{"compound": "dehydrated a-SiO₂ surface carrying free OH groups (1.4 per nm²) alongside strained, exposed Si atoms", "system": "F atom (bonded to Si of the surface) of reacted WF6 (split into F5W (on O) and F (on Si)), adsorption density 0.69 nm⁻²", "method": "r2SCAN ΔSCF on r2SCAN+rVV10 geometries", "remark": "its lab check passed, but had no case like this; one small patch, and a learned potential made the glass; the surface is metastable, as it has a lower form; other products may be lower", "F 1s XPS binding energy referred to the vacuum level of the surface before adsorption and calibrated to a single measured peak [eV]": 692.64}
{"compound": "surface reaction C₂H₄(ads) → CH₂CH(ads) + H(ads) on Al/Ni-terminated NiAl(110) initially covered with Al(CH₃) at 6.4 per nm²", "system": "supercell area of 0.94 nm²", "method": "RPBE//rev-vdW-DF2", "remark": "not checked against measurements; the layer rearranges into a higher form than its reference, and a lower one may exist", "reaction energy E_rxn, non-interacting separate adsorbates [eV]": 1.77}
{"compound": "Mo3Si", "space_group": "Pm-3n", "system": "randomly placed Mo atoms on Si sites, 3.1 per 100 lattice sites, or 12% of the Si sites", "method": "LDA on PBEsol geometries", "electronic density of states at the Fermi energy, N(EF) [states/(eV atom)]": 0.53}
{"compound": "the gas-phase ligand exchange PtCl2(CO)2 + SiH2Cl2 → PtHCl(CO)2 + SiHCl3", "method": "ωB97M-V//ωB97X-D3(BJ)", "Eckart tunneling coefficient of the highest-lying transition state at 100 °C": 1, "Eckart tunneling coefficient of the highest-lying transition state at 200 °C": 1, "Eckart tunneling coefficient of the highest-lying transition state at 300 °C": 1, "Eckart tunneling coefficient of the highest-lying transition state at 400 °C": 1}
{"compound": "atomic Cl adsorbed on Si-terminated ZrSi2(021) (axes c < a < b)", "method": "optB88-vdW//rev-vdW-DF2", "remark": "the same calculation in rev-vdW-DF2 missed its lab check", "surface binding energy of the adsorbate, Eb (negative if bound) [eV]": -3.90, "E_form using HCl gas and H₂ gas as references [eV]": -1.70}
{"compound": "solid Zn2(C10H24N3O)2(Et)2 (C10H24N3O has SMILES CN(C)CC([O-])(CN(C)C)CN(C)C)", "system": "molecular crystal, space group P1̄, Z = 1 in the primitive cell", "method": "rev-vdW-DF2", "remark": "this method missed its lab check on differences between like compounds; melting and decomposition are ignored; this method overstates metal-organics' vapor pressures, on average over tenfold; this functional's sublimation energies depend on the pseudopotentials", "base-10 logarithm of the vapor pressure in Pa at 25 °C": -4.3, "base-10 logarithm of the vapor pressure in Pa at 100 °C": 0.1, "base-10 logarithm of the vapor pressure in Pa at 150 °C": 2.2, "base-10 logarithm of the vapor pressure in Pa at 200 °C": 3.8, "sublimation point at 1 Torr [K]": 421}
{"compound": "amorphous InGaZnO4", "system": "O atom (bonded to 2 In and 2 Zn; 3.88 Å from the defect) at an O vacancy holding two H (charge +2; as one H on metal and a hydroxyl; the missing O was bonded to 1 Ga and 3 Zn; nearest metals Zn at 1.8 Å, Zn at 1.9 Å, Zn at 2.7 Å, Ga at 3.1 Å and In at 3.4 Å)", "method": "LAK on r2SCAN geometries", "remark": "such values missed their lab check; a learned potential made the glass", "electric quadrupole coupling constant C_Q of the O-17 nucleus [MHz]": -1.56}
{"compound": "clean InN (101̄0) facet", "system": "neutral Mg atom on In's site, 1.61 nm² supercell", "method": "rev-vdW-DF2//r2SCAN+rVV10", "remark": "r2SCAN+rVV10 missed its lab check; may include the trapping of the dopant's carrier", "segregation energy from the sixth atomic layer to the top atomic layer, negative if favourable [eV]": -0.55, "segregation energy from the sixth atomic layer to the second atomic layer, negative if favourable [eV]": 0.08, "E_seg (layer 6 → layer 3), negative if favorable [eV]": -0.11, "segregation energy from layer 6 to layer 4, negative if favorable [eV]": 0.09}
{"compound": "diamond-cubic Ge", "space_group": "Fd-3m", "system": "Mg on Ge's site", "method": "DD-RSH-CAM", "r_min(Mg–Ge), charge state q = 0 [angstrom]": 2.49, "off-center distance of the Mg dopant, charge state 0 [angstrom]": 0.24, "r_min(Mg–Ge), charge state q = -1 [angstrom]": 2.48, "off-center distance of the Mg dopant, charge state -1 [angstrom]": 0.18}
{"compound": "the gas-phase dissociative ionization e⁻ + AlH3(thf) → AlH3 + THF⁺ + 2 e⁻", "system": "thf: tetrahydrofuran", "method": "r2SCAN-D4//ωB97X-D3(BJ)", "remark": "not checked against measurements", "reaction threshold energy from thermochemistry at 0 K [eV]": 10.00}
{"compound": "ZrO₂", "space_group": "P4₂/nmc", "system": "Ba-for-Zr substitution (BaZr)", "method": "DD-RSH-CAM", "r_min(Ba–O), charge state q = 0 [angstrom]": 2.46, "off-center distance of the Ba dopant, charge state 0 [angstrom]": 0.22, "r_min(Ba–O), charge state q = -2 [angstrom]": 2.46, "off-center distance of the Ba dopant, charge state -2 [angstrom]": 0.01}
{"compound": "one adsorbed Ta atom on an Cu(111) substrate", "system": "before reaction with the surface", "method": "r2SCAN+rVV10", "remark": "this method missed its lab check", "energy gain on adsorption of an isolated atom, E(slab) + E(free atom) − E(adatom/slab) [eV]": 4.08}
{"compound": "lithium and gallium co-doped zinc blende ZnO, 8.33 at.% Li and 8.33 at.% Ga on the cation sublattice", "system": "zero pressure, one Zn₄₀Li₄Ga₄O₄₈ SQS", "method": "r2SCAN+rVV10", "remark": "not checked against measurements", "energy above the wurtzite phase [meV per formula unit]": 0.6}
{"compound": "interstitial H in amorphous In-Ga-Zn oxide (In:Ga:Zn = 2:2:1)", "system": "charge -1, as a hydroxyl whose O is bonded to In at 2.23 Å, In at 2.25 Å, with the next O 1.67 Å from H", "method": "DFT-r2SCAN", "remark": "a learned potential made the glass; this method's wavenumbers just missed their lab check", "calculated harmonic O-H stretch frequency [cm^-1]": 3238, "oxygen–hydrogen bond length [angstrom]": 0.986, "Bader charge of H [e]": 0.59}
{"compound": "added fluorine atom in amorphous Ru₅₀Ta₅₀", "system": "in the deepest energy well of each simulation box, averaged over boxes", "method": "DFT-r2SCAN", "remark": "a learned potential made the glass", "distance from F to the nearest host atom [Å]": 2.12, "coordination number of F": 4.3}
{"compound": "isolated neutral Ar–Mn diatomic system", "system": "pair energy minus the sum of the isolated-atom energies, lowest state found", "method": "scalar-relativistic PBE0", "remark": "not checked against measurements", "E_int at R = 1.1 Å [eV]": 49.29, "E_int at R = 1.2 Å [eV]": 33.77, "E_int at R = 1.3 Å [eV]": 23.40, "E_int at R = 1.4 Å [eV]": 16.30, "E_int at R = 1.5 Å [eV]": 11.46, "E_int at R = 1.6 Å [eV]": 7.925}
{"compound": "gas-phase dissociative ionization e⁻ + ZrCl(OEt) → ZrCl + OEt⁺ (rearranged) + 2 e⁻", "method": "PBE0-D3(BJ)//ωB97X-D3(BJ)", "remark": "not checked against measurements; a ground state's spin is unsure", "reaction threshold energy from thermochemistry at 0 K [eV]": 11.41}
{"compound": "the reaction SiHOC(CF3)(CHC(CF3)(O))* → SiOC(CF3)(CHC(CF3)(O))* + H* on Ir(211)", "method": "harmonic transition-state theory on optB88-vdW//rev-vdW-DF2", "remark": "the same calculation in rev-vdW-DF2 missed its lab check on barriers; the saddle has no imaginary mode on a rigid slab; the saddle is mainly another motion than the bond's breaking", "log10 of the forward rate coefficient in s⁻¹ at 200 °C": 12.4, "log10 of the forward rate coefficient in s⁻¹ at 300 °C": 12.4, "log10 of the forward rate coefficient in s⁻¹ at 400 °C": 12.4, "log10 of the site-normalized backward rate constant in s⁻¹ at unit coverages, 300 °C": 3.1}
{"compound": "hexagonal Nb₅Ge₃", "system": "relaxed using the r2SCAN functional", "method": "DFT-PBEsol", "ρ₀λ product along a (constant mean free path approximation) [×10⁻¹⁶ Ω m²]": 33.3, "c-axis ρ₀λ figure of merit in the constant-mean-free-path approximation [×10⁻¹⁶ Ω m²]": 20.1, "ρλ product (constant mean free path, from the direction-averaged conductivity) [×10⁻¹⁶ Ω m²]": 27.3}
{"compound": "amorphous-phase ZrSiO₄", "system": "reaction Si-O + H2O → Si-OH + H-O of one molecule with one Si-O bond, for cleavage of one typical Si–O bond of length 1.64 Å, Si center bound to 4 O, departing O bound to 1 Si and 2 Zr, angles at O of 113° and 132° to the bond", "method": "PBE0-D3(BJ) on r2SCAN+rVV10 geometries", "remark": "barely checked against measurements; a learned potential made the glass; other bonds change too; probably about 0.2 eV too low, to judge by coupled cluster on molecules; the search is unsure in glasses with a metal; the highest of 3 saddles; the H passes by way of another atom; a higher saddle may lie on the way", "barrier height ΔE‡ relative to the infinitely separated molecule and glass [eV]": 1.15}
{"compound": "pristine ruthenium (0001) substrate", "system": "surface Ru atom (bonded to H and 9 Ru, and to S of the adsorbate; 0.1 Å above the adsorbate-free surface's top heavy atom) beside reacted MeSH (split into CH3S (on Ru) and H (on Ru)), adsorption density 0.99 nm⁻²", "method": "r2SCAN+rVV10", "remark": "other products may be lower", "Ru–H bond length [angstrom]": 1.83, "shortest Ru–Ru bond [angstrom]": 2.63, "longest Ru-Ru bond distance [angstrom]": 2.79, "Ru–S bond length to the adsorbate [angstrom]": 2.29}
{"compound": "non-crystalline In–Ga–Zn oxide with [In]:[Ga]:[Zn] = 3:2:1", "system": "O atom (bonded to 2 In, 1 Ga and 1 Zn; 3.85 Å from the defect) at interstitial H (charge -1; as a hydroxyl; nearest metals Zn at 2.6 Å, Ga at 2.6 Å, In at 2.8 Å, Ga at 2.9 Å and Zn at 3.3 Å)", "method": "LAK on r2SCAN geometries", "remark": "such values missed their lab check; a learned potential made the glass; metals trap two of the electrons, and in HSE06 such forms are almost never as stable as charge +1; includes a lasting rearrangement of the glass", "electric quadrupole coupling constant C_Q of the O-17 nucleus [MHz]": 1.92}
{"compound": "a-HfO₂ with an OH site density of 6.7 sites/nm²", "system": "reaction Hf(MeCp)2Me(OMe) → Hf(MeCp)2(OMe)* + Me* (Hf(MeCp)2Me(OMe) = methoxo(methyl)bis(methylcyclopentadienyl)hafnium), 1.19 nm² supercell, gas pressure 10 Pa", "method": "transition-state theory on HSE06-D3(BJ)//r2SCAN+rVV10", "remark": "r2SCAN+rVV10 missed its lab check on sticking probabilities; a lower path may exist; one patch of a glass that a learned potential made; other bonds change too; the product can fall back, so it assumes a further step that takes 1 s; with estimated vibrations", "base-10 logarithm of the per-site net rate in s⁻¹ at 150 °C, assuming no competing reactions": -10.0, "base-10 logarithm of the per-site net rate in s⁻¹ at 250 °C, assuming no competing reactions": -7.6, "base-10 logarithm of the per-site net rate in s⁻¹ at 350 °C, assuming no competing reactions": -7.7, "base-10 logarithm of the per-site net rate in s⁻¹ at 450 °C, assuming no competing reactions": -9.0}
{"compound": "hydroxylated (111) surface of bixbyite-type Y₂O₃ with a bridging OH coverage of 3.1 nm⁻²", "system": "surface O atom (bonded to Y, and to Mo of the adsorbate; 1.0 Å above the adsorbate-free surface's top heavy atom) beside the adsorbed product of the step O-H* + MoO2Cl2 → O-MoO2Cl* + HCl, adsorption density 0.52 nm⁻²", "method": "PBEsol ΔSCF on r2SCAN+rVV10 geometries", "remark": "its lab check passed, but had no case like this; the product may have lower forms; less sure, as electrons probably drifted into a level that the hole pulls down", "O 1s XPS binding energy referred to the vacuum level of the surface before adsorption and calibrated to a single measured peak [eV]": 535.80, "O 1s CLS relative to the substrate component [eV]": 2.66}
{"compound": "sapphire (Al₂O₃)", "system": "As-for-Al substitution (AsAl), q = +2, without phonon-carrier scattering, orientational average", "method": "PBEsol (partly with r2SCAN force constants) + T-matrix and Boltzmann transport", "remark": "the same calculation in r2SCAN missed its lab check on dopants that give free carriers; the defect's scattering is probably a little low", "critical defect density nc for a 10% loss of lattice thermal conductivity (LTC) at 300 K [cm^-3]": 5.1e+19, "critical defect density nc for a 50% loss of lattice thermal conductivity (LTC) at 300 K [cm^-3]": 9.5e+20}
{"compound": "m-phase ZrO₂ (P21/c) containing yttrium at 6.25% and niobium at 6.25% of all cations", "system": "zero pressure, one Zr₂₈Y₂Nb₂O₆₄ SQS", "method": "DFT-PBEsol", "remark": "not checked against measurements", "E − E_Pca2_1 [meV per formula unit]": -46.0}
{"compound": "oxygen-vacancy–sulfur complex near the interface of an amorphous HfO₂ film on amorphous InGa₃Zn₂O₈", "system": "z = 0.2 Å into amorphous HfO₂, with z = 0 at interface 1", "method": "DFT-HSE06", "remark": "one site in one model; includes a wider rearrangement of the stack; not checked against measurements", "energy gain on capture of a free S atom (positive if bound) without change of the charge state 0 [eV]": 4.31}
{"compound": "CH₂CO(ads) → CH₂(ads) + CO(ads) on Ni(111)", "method": "rev-vdW-DF2", "remark": "this method missed its lab check", "activation energy (Ea) relative to the adsorbed reactant state [eV]": 0.31, "transition-state energy relative to the gas-phase reactant [eV]": -1.09}
{"compound": "Y-substituted wurtzite Al₀.₈₃Sc₀.₁₇N (12.5% cation-site substitution)", "system": "cell relaxed to zero stress, single Al₃₄Sc₈Y₆N₄₈ SQS, all units switched together via the layered hexagonal phase", "method": "r2SCAN+rVV10", "spontaneous polarization Ps (half the switched charge along c) [μC/cm2]": 110.5, "average anion displacement relative to the cations [angstrom]": 1.079, "average dynamical charge per anion along the switching path [e]": -3.00}
{"compound": "bare W(110)", "system": "WCl5 adsorbed on a full inhibitor layer of aniline (bound by aniline → C6H6N* + ½ H2; 2.0 per nm²), 1.48 nm² cell", "method": "r2SCAN+rVV10", "remark": "not checked against measurements; the inhibitors move aside, over an unknown barrier", "molecular ΔE_ads (negative for binding) [eV]": -4.63}
{"compound": "3C-SiC", "space_group": "F4̄3m", "system": "S-for-C substitution (SC), q = +2, n_def = 1 × 10²⁰ cm⁻³, no scattering by free carriers", "method": "PBEsol (partly with r2SCAN force constants) + T-matrix and Boltzmann transport", "remark": "the same calculation in r2SCAN missed its lab check on dopants that give free carriers; may not be converged in the phonon mesh", "κ_lat at 300 K with the defects modeled as pure mass disorder [W/m·K]": 373}
{"compound": "gas-phase reaction between SiH₃CH₃ and atomic Br yielding SiH₂CH₃ and HBr by abstraction", "method": "collision-limit rate theory on ωB97M-V//ωB97X-D3(BJ)", "remark": "no saddle was found, and the real rate may be far lower", "log10 k∞ at 100 °C (upper limit, k∞ in cm³ molecule⁻¹ s⁻¹)": -12.1, "log10 k∞ at 200 °C (upper limit, k∞ in cm³ molecule⁻¹ s⁻¹)": -11.1, "log10 k∞ at 300 °C (upper limit, k∞ in cm³ molecule⁻¹ s⁻¹)": -10.4, "log10 k∞ at 400 °C (upper limit, k∞ in cm³ molecule⁻¹ s⁻¹)": -10.0}